DFT results

| Compound | Symmetry | Case | Method | Remark | CBM effective mass [mₑ] |
|---|---|---|---|---|---|
| ordered Na0.5Li0.5NbO3 | R3, rhombohedral | at 6 GPa | RPBE | - | 1.49 |
| InGa2Al3P6 | Pm, monoclinic | +1.5% biaxial strain in the (010) plane | GLLB-SC | doubtful | 0.40 |
| Sc3AlO6 | Cm | - | DFT (PBE) | - | 1.64 |
| demicheleite-(Cl) (bismuth sulfide chloride) | - | -4.5% uniaxial strain along [010] | DFT-LDA | - | 0.84 |